Calculated properties

With GGA-PBEsol, we obtain for Sc2FeRuCo4C2 [I4/mmm, no. 139] an energy of mixing from ScRuCo2C and ScFeCo2C in the P4/mmm structure of 1.982 meV/atom, a Poisson's ratio (Hill average) of 0.277, a longitudinal speed of sound in a polycrystal of 7.285 km/s, a transverse speed of sound in a polycrystal of 4.045 km/s and an elastic Debye temperature of 601.0 K.